At the HISS level, N on O's site near the interface of amorphous SiO2 on amorphous InGaZnO4 (3.0 Å into the amorphous InGaZnO4 from interface 1, at a site bonded to 1 Ga + 1 In + 2 Zn) (remark: one site in one model; a metastable level in HSE06; not converged with the cell's size; the same calculation in HSE06 missed its lab check) shows a defect level (0/-1) above E_V of a-InGaZnO4 of 2.29 eV.